ferroelectric LN by DFT-HSE06 => theoretical widest gap near the Fermi level 5.135 eV, theoretical gap between filled and empty levels 5.135 eV; vs observed: optical gap = 3.72 eV (single crystal, nominally pure, congruent composition (Li-deficient), optical transmission edge)
Au₂GeBi₂(110) slab (P1̄, No. 2), t_film = 7.7 Å by DFT-r2SCAN => work function 3.99 eV
HfAu4Ga (Cmmm), (100) surface, 7.3 Å film by DFT-PBEsol => work function 4.81 eV
Zn4STe3 (Cm) by GW (G0W0 from PBE) => median energy of the optical transitions 5.538 eV
Ta₃B₂ (P4/mbm, No. 127), Zr incorporated on the Ta sublattice (Zr(Ta)) (12-fold site), substituted fraction x = 1/24 by DFT-HSE06 (remark: doubtful: the average over energy may be far from the value at the Fermi level itself, and can even change the other way) => density of states within about 0.4 eV of the Fermi level 0.240 states/eV per atom
vacancy-ordered double perovskite rubidium hafnium chloride(111) slab (Fm3̄m, No. 225), t_film = 17.5 Å by DFT-HSE06 => electron affinity 2.25 eV
Pd₂AsTe, (112̄0) slab, ~8 Å thick, outermost Te replaced by Se by DFT-HSE06 (remark: doubtful) => density of states within about 0.2 eV of the Fermi level 0.312 states/eV per atom
PdAl₅ (I4/mcm, No. 140), Sn incorporated on the Al sublattice (Sn(Al)) (9-fold site), substituted fraction x = 1/40 by optB88-vdW (remark: doubtful: it includes the strain energy of another functional's geometry) => substitution energy 0.48 eV
GeSiCSn (Pmc21), Ga substituting for Si, 1 in 8 by PET-OMat-S (machine-learned potential) => substitution energy 0.57 eV
MoRh₂Zn(110) slab (P4/mmm, No. 123), t_film = 5.9 Å by HSEsol => theoretical band gap 0.00 eV
BiInF₆ (R3̄, No. 148) by DFT-r2SCAN => theoretical smallest direct gap 5.160 eV
KCdAs (P4/nmm), (100) surface, 11.3 Å film by DFT-HSE06 => theoretical smallest direct gap 0.759 eV
orthorhombic palladium disulfide by PET-OMat-S (machine-learned potential) (remark: doubtful: it includes the strain energy of another functional's geometry) => energy of formation -0.28 eV/atom; vs observed: formation enthalpy = -19.4 kcal/mol (298 K)
CaZn₂AlSi(100) slab (I4̄m2, No. 119), t_film = 8.0 Å by DFT-HSE06 (remark: doubtful: it includes the strain energy of another functional's geometry) => surface energy 0.84 J/m2
Ti₁₀Si₇ (P3̄1m, No. 162), neutral Ti monovacancy (V(Ti)) (site 2 of 3), supercell size: 34 atoms by DFT-r2SCAN => density of states within about 0.4 eV of the Fermi level 0.698 states/eV per atom
In₄Ga₂P₃As₃ (Pm, No. 6), neutral Ga-on-In antisite (Ga(In)) (site 1 of 4), supercell size: 24 atoms by DFT-r2SCAN => mean outward shift of the defect site's first shell of neighbours -0.125 Å, largest shift of a host atom 0.152 Å
Fe₂Al₃Si (Fd3̄m, No. 227), Ga incorporated on the Fe sublattice (Ga(Fe)), substituted fraction x = 1/8 by MACE-MPA-0 (machine-learned potential) => substitution energy 1.72 eV
ordered AgTe₀.₅S₀.₅ (Cmc2₁, No. 36) by PET-MAD-S 1.6 (machine-learned potential) => volume 24.9 Å³/atom
Ba₂AgO₃ (Immm, No. 71), Pb incorporated on the Ag sublattice (Pb(Ag)), doped with 20% lead by r2SCAN-L => density of states within about 0.4 eV of the Fermi level 0.134 states/eV per atom
rutile molybdenum dioxide(110) slab (P4₂/mnm, No. 136), t_film = 6.9 Å by DFT-PBEsol => surface energy 1.29 J/m2
Cu2ZnSnSe4 (I-42m), Rh substituting for Cu, 25% Rh by DFT-HSE06 (remark: doubtful: the moment doesn't fit the electron count, so bands are partly filled on this k-mesh) => theoretical gap between filled and empty levels 0.000 eV, net spin moment of the cell 2.249 μB, largest spin moment on one atom 1.446 μB
Ag₄CuAl₃ (P2/m, No. 10), neutral Ag monovacancy (V(Ag)) (next to 4 Ag, 4 Al and 4 Cu), vs. pure elements, 32 atoms/cell by DFT-PBEsol => defect formation energy 0.91 eV
TiPd2Au4 (C2/m) by DFT-r2SCAN => density of states within about 0.2 eV of the Fermi level 0.479 states/eV per atom
TaRu₅ (C2/c, No. 15) by DFT-r2SCAN => lattice constant a 8.200 Å, lattice constant b 4.734 Å, lattice constant c 9.206 Å